crystal	system	theory	remark	initial-state contribution to the Ti 2p3/2 core-level shift relative to Ti bonded to 4 F in gas-phase TiF<sub>4</sub> [eV]
hydroxylated anatase TiO<sub>2</sub>(001) surface (4.7 terminal OH/nm²)	Ti atom (in F3Ti; bonded to 3 F, and to 2 O of the surface) of the adsorbed product of the step O-H* + TiF4 → O-TiF3* + HF, surface concentration Γ = 0.78 nm⁻²	r2SCAN ΔSCF on r2SCAN+rVV10 geometries	not checked against measurements; the real surface's full reconstruction is left out; the product may have lower forms; less sure for a transition metal in a compound	-0.94